Simulation summary

LiZn2Ge (F-43m); r2SCAN meta-GGA; V/N: 15.1 Å3/atom
Pt2AgZn (P4/mmm); r2SCAN meta-GGA; V/N: 15.2 Å3/atom
Na2In2Bi2Sb5As (Pmn21); r2SCAN meta-GGA; V/N: 32.8 Å3/atom
CsCuSeS3 (P213); r2SCAN+rVV10; V/N: 29.5 Å3/atom
Sc4Os6AlSi (P-3m1); r2SCAN meta-GGA; V/N: 16.3 Å3/atom
Bi3S4 (R-3m); r2SCAN+D4; V/N: 26.4 Å3/atom
SrPbCu4O4 (P2/c); r2SCAN+U; V/N: 15.2 Å3/atom
GaCr5Se8 (C2/m); r2SCAN meta-GGA; V/N: 21.4 Å3/atom